## antiperovskite Ni3InN, neutral N-site vacancy
r2SCAN with the RPA's correction results
RPA-corrected E_f(VX) for the most electronegative element X: -0.04 eV

## Mg2WO6 in #15, neutral O-site vacancy
r2SCAN+U with the RPA's correction results
RPA-corrected E_f(VX) for the most electronegative element X: -0.23 eV

## Ti2TaB6 in P6/mmm, neutral B vacancy
r2SCAN with the RPA's correction results
RPA-corrected E_f(VX) for the most electronegative element X: 1.61 eV

## V3B4 in #71, neutral B-site vacancy
r2SCAN with the RPA's correction results
RPA-corrected E_f(VX) for the most electronegative element X: 1.64 eV